Computed values

According to rev-vdW-DF2, MoO2Cl2* → MoO2Cl* + Cl* on Mo(110) already carrying 5.3 × 10¹⁴ H adatoms/cm² (periodic surface cell of 1.12 square nanometres) (remark: this method missed its lab check on clean surfaces' barriers) has a transition-state energy relative to the gas-phase reactant of -4.45 eV and a transition-state energy relative to that on the clean surface, both referenced to the gas phase of 0.03 eV.